First-principles data

At the DFT (r2SCAN) level, cubic PdNa2H6 (No. 225) shows an electron band mass of 0.44 m₀. At the r2SCAN+rVV10 level, trigonal Tl2WO4 (thallium(I) tungstate) (No. 164) shows an electron band mass of 1.14 m₀. At the r2SCAN+rVV10 level, PdTeBr2 (P-1) shows an electron band mass of 0.61 m₀. At the DFT (r2SCAN) level, rhombohedral Tl2O (thallous oxide) (No. 166) shows an electron band mass of 0.20 m₀. According to DFT (r2SCAN), tetragonal BeLiP (No. 129) has an electron band mass of 0.34 m₀. According to DFT (r2SCAN), rhombohedral Mo2WTe6 (No. 160) has an electron band mass of 0.44 m₀. At the r2SCAN+rVV10 level, monoclinic Ca4GeS5 (No. 11) shows an electron band mass of 0.43 m₀. According to DFT (r2SCAN), Li3VSe4 (P-43m) has an electron band mass of 2.59 m₀.